DFT (r2SCAN) predicts that cubic perovskite potassium niobate (at 16 GPa) has an electron effective mass of 0.40 m_e.
DFT (PBEsol) gives wurtzite-stannite MgCu$_{2}$SiS$_{4}$ (+1% isotropic strain within the (001) plane) an electron effective mass of 0.23 m_e.
PBEsol+D3(BJ) gives CsAuBr2 (P4/nmm) an electron effective mass of 0.19 m_e.
TASK predicts that RbNaAg$_{2}$Te$_{2}$ (P$\bar{3}$m1, no. 164) has an electron effective mass of 0.18 m_e.
DFT (LDA) gives As$_{4}$S$_{3}$Te$_{3}$ (Cm, no. 8) an electron effective mass of 0.15 m_e.
DFT (PBEsol) gives tetragonal tungsten bronze K$_{3}$Li$_{2}$Nb$_{5}$O$_{15}$ (P4/mbm, no. 127) (+3% isotropic strain within the (110) plane) an electron effective mass of 0.50 m_e.
DFT (PBEsol) predicts that Rb$_{2}$TaNbO$_{6}$ (Imm2, no. 44) (in the K$_{2}$TaNbO$_{6}$ lattice) has an electron effective mass of 0.41 m_e.
PBEsol+D3 gives C38H22 (P21/c) (remark: doubtful: the result may have an error that comes from the set-up or the analysis) an electron effective mass of 3.56 m_e.
HSE06+D3 predicts that W$_{3}$S$_{2}$Se$_{4}$ (P3m1, no. 156) (uniaxial strain ∥ [11$\bar{2}$0]: +1.5%, transverse dimensions constant) has an electron effective mass of 0.36 m_e.
LAK predicts that Sb$_{4}$N$_{6}$S (Pnnm, no. 58) has an electron effective mass of 0.32 m_e.
r²SCAN+D3(BJ) gives GaAlSe$_{2}$ (P$\bar{6}$m2, no. 187) (-3% isotropic strain within the (0001) plane) (remark: doubtful) an electron effective mass of 0.61 m_e.
rVV10 gives Pd3Sb2S8 (P-3m1) an electron effective mass of 0.34 m_e.
LAK gives Sr$_{2}$TeSe$_{2}$ (I4/mmm, no. 139) (at 4 GPa) an electron effective mass of 0.34 m_e.
rVV10 gives Pb4H6Cl10Si4 (P-1) (-1.2% uniaxial strain along [100]) an electron effective mass of 0.74 m_e.
TPSS gives SnGeO$_{4}$ (Cmmm, no. 65) (-2.4% isotropic strain within the (100) plane) an electron effective mass of 0.21 m_e.
optB88-vdW gives a sheet of GeBiSbSe4 an electron effective mass of 0.13 m_e.
SOGGA predicts that HgMg$_{4}$Se$_{2}$Te$_{3}$ (R3m, no. 160) has an electron effective mass of 0.11 m_e.
BEEF-vdW gives C$_{6}$Al$_{2}$Cl$_{10}$N$_{2}$S$_{4}$ (P$\bar{1}$, no. 2) (at 1.5 GPa) (remark: doubtful) an electron effective mass of 1.93 m_e.
GAM predicts that Ba$_{2}$Cu$_{2}$Cd$_{2}$S$_{5}$ (C2/m, no. 12) has an electron effective mass of 0.25 m_e.
rVV10 predicts that C$_{10}$H$_{5}$ClO$_{3}$ (P$\bar{1}$, no. 2) (remark: doubtful) has an electron effective mass of 7.30 m_e.
rev-vdW-DF2 predicts that C4Cl3CoO4Ge (R3) (at 1.5 GPa) has an electron effective mass of 1.93 m_e.
DFT (PBEsol) predicts that Al7NP6 (R3m) (on the lattice of Ga7NP6) has an electron effective mass of 0.29 m_e.
DFT (PBEsol) predicts that La$_{4}$PtO$_{8}$ (Cmmm, no. 65) (at 1.5 GPa) has an electron effective mass of 0.57 m_e.
rev-vdW-DF2 gives SnO (tin monoxide) (Pmn2$_{1}$, no. 31) (-1% isotropic strain within the (100) plane) an electron effective mass of 0.33 m_e.
r²SCAN+rVV10 gives C$_{14}$H$_{12}$Ag$_{2}$F$_{6}$N$_{4}$O$_{4}$ (P$\bar{1}$, no. 2) an electron effective mass of 4.20 m_e.
DFT (PBEsol) predicts that Rb$_{2}$CaMgSb$_{2}$ (P$\bar{4}$m2, no. 115) has an electron effective mass of 0.16 m_e.
DFT (PBEsol) predicts that K$_{2}$Ti$_{4}$O$_{9}$ (potassium tetratitanate) (C2/m, no. 12) (at 12 GPa) (remark: doubtful) has an electron effective mass of 2.36 m_e.
When unstrained C (diamond, Fd-3m) is measured, the electron mass is 0.386 m_e (single crystal, conductivity, time-resolved cyclotron resonance). mBJ predicts that C (C2/m) (-0.5% uniaxial strain along [100]) has an electron effective mass of 0.45 m_e.
hybrid DFT (HSE06) gives C$_{10}$H$_{14}$O$_{4}$Pt (P$\bar{1}$, no. 2) (+1% isotropic strain within the (001) plane) an electron effective mass of 2.70 m_e.
DFT (r2SCAN) predicts that SrTa$_{2}$Sb$_{2}$O$_{11}$ (Cm, no. 8) has an electron effective mass of 0.52 m_e.
revTPSS gives Mg$_{3}$Ga$_{3}$Si$_{2}$SbO$_{14}$ (P321, no. 150) an electron effective mass of 0.35 m_e.
HISS predicts that SrPbO$_{3}$ (strontium plumbate) (R$\bar{3}$c, no. 167) has an electron effective mass of 0.32 m_e.